crystal  symmetry  case  method  remark  result
MgPt<sub>2</sub>Sn<sub>3</sub>Sr<sub>2</sub>  Cm  bismuth at the tin position (Bi<sub>Sn</sub>) (site 3 of 3), 1 in every 12 substituted  r²SCAN+D3(BJ)  -  substitution energy 0.49 eV
GeN<sub>4</sub>Si<sub>2</sub>  P2<sub>1</sub>/m  indium at the silicon position (In<sub>Si</sub>) (site 1 of 2), 1 in every 8 substituted  mBEEF  -  net spin magnetic moment per cell 1 μB; largest local spin magnetic moment μ<sub>spin</sub> 0.222 μB
Al<sub>2</sub>Yb  Fd-3m  nickel at the aluminum position (Ni<sub>Al</sub>), 1 in every 16 substituted  r2SCAN meta-GGA  -  cell parameter a 7.773 Å; mean distance between the dopant and its 6 nearest neighbours 2.612 Å; volumetric strain based on volume per atom -1.972 %
L12 TiPd3  Pm-3m  -  HSE06 hybrid DFT  -  electronic density of states near the Fermi level (within about 0.4 eV) 0.540 states/eV per atom
CoCu<sub>2</sub>O<sub>5</sub>Si  C2/m  -  B3PW91  doubtful  largest local spin magnetic moment μ<sub>spin</sub> 2.709 μB
Li<sub>3</sub>NaPo<sub>4</sub>S<sub>4</sub>Se<sub>4</sub>  C222  -  GGA-PBEsol  -  V/N 23.5 Å³/atom
SrMnSb2  P4/nmm  (100) surface, 4.4 Å film  GGA-PBEsol  not the ground state  electronic density of states near the Fermi level (within about 0.2 eV) 0.450 states/eV per atom; spin polarisation near the Fermi level -25.06 %; largest local spin magnetic moment μ<sub>spin</sub> 3.440 μB
Cu<sub>2</sub>I<sub>4</sub>Zn  I-42m  (101) surface plane, 5.3 Å thick layer  r2SCAN meta-GGA  -  ionization energy 5.46 eV
AgCu7  Cmmm  neutral Ag vacancy, 32-atom cell  GGA-PBEsol  -  electronic density of states near the Fermi level (within about 0.4 eV) 0.304 states/eV per atom
Ir<sub>2</sub>SrZn  R-3m  platinum at the iridium position (Pt<sub>Ir</sub>), 1 in every 16 substituted  GGA-PBEsol  -  electronic density of states near the Fermi level (within about 0.4 eV) 0.651 states/eV per atom
In<sub>3</sub>Ru  Pnma  (100) surface plane, 10.9 Å thick layer  HSE06 hybrid DFT  -  work function 4.20 eV
In<sub>3</sub>SSe<sub>2</sub>  C2/m  iodine at the sulfur position (I<sub>S</sub>), 1 in every 6 substituted  DFT-LDA  doubtful: it includes the strain energy of another functional's geometry  substitution energy 0.38 eV